Calculated properties

crystal & symmetry & case & functional & result \\
\hline
InSi & F-43m & - & DFT (LDA) & nearest-neighbor distance averaged over all atoms 2.575 Å; lattice parameter a 5.946 Å; ⟨d⟩ from the In site to its 4 NNs 2.575 Å \\
FeGeMn & P63/mmc & under biaxial strain of -1% in the (0001) plane & CHGNet 0.3.0 (machine-learned potential) & cell volume per atom 12 A^3/atom \\
O8SiSn3 & R-3 & - & HSE06@PBE & calculated E_gap 2.5 eV \\
O6Sr2TiZr & Pmm2 & under 8 GPa & DFT-PBEsol & calculated E_gap 2.4 eV \\